First-principles data

According to r2SCAN+rVV10, cubic TcC₃O₃Cl (I4̄3m) has an average atomic basin volume of technetium from Bader analysis of 13.8 Å³, an average atomic basin volume of carbon from Bader analysis of 10.1 Å³, an average atomic basin volume of oxygen from Bader analysis of 19.1 Å³ and an average atomic basin volume of chlorine from Bader analysis of 25.4 Å³. According to r2SCAN meta-GGA, Cu2MgO3 (Pmmn) has a VB1–VB2 splitting in the spin channel of the VBM of 0.00 eV. At the r2SCAN meta-GGA level, trigonal Ti₃CNS (P3̄m1) shows a free-carrier plasma energy without interband screening of 2.87 eV, a lowest bare plasma energy over all polarisations of 2.73 eV, a lowest plasmon energy of 20.16 eV, a −ε_1/ε_2 at 633 nm of 0.64, a solar absorptance α_s (opaque) of 40 % and a visible light transmission (VLT) through a 10 nm film of 39 %. At the r2SCAN+U+rVV10 level, monoclinic MgMn₅Br₁₂ (C2/m) shows an average atomic basin volume of magnesium from Bader analysis of 5.9 Å³, an average atomic basin volume of manganese from Bader analysis of 12.1 Å³ and an average atomic basin volume of bromine from Bader analysis of 34.7 Å³. According to r2SCAN meta-GGA, orthorhombic La₃Co₂In₇ (Cmmm) has an average atomic basin volume of lanthanum from Bader analysis of 24.6 Å³, an average atomic basin volume of cobalt from Bader analysis of 18.5 Å³ and an average atomic basin volume of indium from Bader analysis of 27.5 Å³. At the r2SCAN meta-GGA level, Ba2As2O7 (P-1) shows a m_e* (13° from [11̄1]) of 0.46 m₀, a m_e* (3° from [110]) of 0.54 m₀ and a m_e* (27° from [11̄1̄]) of 0.56 m₀. According to r2SCAN+rVV10, C8H24Cl2N2O (C2/c) has a Pugh's ratio B/G of 2.98, a speed of longitudinal sound waves of 4.13 km/s, a v_t of 1.99 km/s, a Debye-averaged speed of sound of 2.23 km/s, a characteristic Debye temperature Θ of 328 K and an amorphous limit of the lattice thermal conductivity of 1.1 W/m·K. At the r2SCAN meta-GGA level, tetragonal Sr₂PdIn₂Sn₄ (I4/mmm) shows a distance between the nearest palladium and indium atoms of 2.72 Å, a distance between the nearest palladium and tin atoms of 2.74 Å and a distance between the nearest strontium and tin atoms of 3.50 Å. At the r2SCAN meta-GGA level, rhombohedral Ba₄Nb₂WO₁₂ (R3m) shows a bulk modulus of 118 GPa. At the r2SCAN meta-GGA level, La2Ir3PtAs4 (P-4m2) shows a La 5d orbital occupancy per atom of 2.2, a La 5d-band center vs. E_F (occupied states) of -2.95 eV, a La 4f orbital occupancy per atom of 0.2, a La 4f-band center vs. E_F (occupied states) of -1.95 eV, an Ir 5d orbital occupancy per atom of 7.9 and an Ir 5d-band center vs. E_F (occupied states) of -3.14 eV. At the r2SCAN+rVV10 level, monoclinic C₁₆H₁₄N₂OS (P2₁) shows a volume of 9.8 Å3/atom. At the r2SCAN+rVV10 level, rhombohedral Ba₃LaInSe₆ (R3̄c) shows an E_f of -2.04 eV per atom.